First-principles data

r²SCAN run on Cu2FeInS4 in I-42m finished: mean atoms-in-molecules (AIM) basin volume for Cu = 13.7 Å3, mean atoms-in-molecules (AIM) basin volume for Fe = 12.4 Å3, mean atoms-in-molecules (AIM) basin volume for In = 18.3 Å3, mean atoms-in-molecules (AIM) basin volume for S = 24.8 Å3
r²SCAN run on Sc₃CuAl₃Si₂ in P-62m finished: mean atoms-in-molecules (AIM) basin volume for Sc = 11.4 Å3, mean atoms-in-molecules (AIM) basin volume for Cu = 24.4 Å3, mean atoms-in-molecules (AIM) basin volume for Al = 11.4 Å3, mean atoms-in-molecules (AIM) basin volume for Si = 28.8 Å3
r2SCAN+rVV10 run on Cs₃NpSn₂Te₆ in C2/m finished: mean atoms-in-molecules (AIM) basin volume for Cs = 40.7 Å3, mean atoms-in-molecules (AIM) basin volume for Np = 22.7 Å3, mean atoms-in-molecules (AIM) basin volume for Sn = 25.3 Å3, mean atoms-in-molecules (AIM) basin volume for Te = 46.8 Å3
r²SCAN run on Fe5B2P in I4/mcm finished: mean atoms-in-molecules (AIM) basin volume for Fe = 9.5 Å3, mean atoms-in-molecules (AIM) basin volume for B = 8.0 Å3, mean atoms-in-molecules (AIM) basin volume for P = 13.9 Å3
r²SCAN run on TiPd₈Zn₂ in Immm finished: mean atoms-in-molecules (AIM) basin volume for Ti = 9.5 Å3, mean atoms-in-molecules (AIM) basin volume for Pd = 16.7 Å3, mean atoms-in-molecules (AIM) basin volume for Zn = 10.9 Å3
r2SCAN+U+rVV10 run on NaMn₃I₈ in R-3m finished: mean atoms-in-molecules (AIM) basin volume for Na = 8.9 Å3, mean atoms-in-molecules (AIM) basin volume for Mn = 13.5 Å3, mean atoms-in-molecules (AIM) basin volume for I = 44.7 Å3
r2SCAN+U run on CoPtRuO₆ in P-31c finished: mean atoms-in-molecules (AIM) basin volume for Co = 9.0 Å3, mean atoms-in-molecules (AIM) basin volume for Pt = 11.8 Å3, mean atoms-in-molecules (AIM) basin volume for Ru = 9.7 Å3, mean atoms-in-molecules (AIM) basin volume for O = 10.9 Å3
r2SCAN+U run on PdCrSbO₆ in P4₂nm finished: mean atoms-in-molecules (AIM) basin volume for Pd = 10.8 Å3, mean atoms-in-molecules (AIM) basin volume for Cr = 7.6 Å3, mean atoms-in-molecules (AIM) basin volume for Sb = 9.0 Å3, mean atoms-in-molecules (AIM) basin volume for O = 11.5 Å3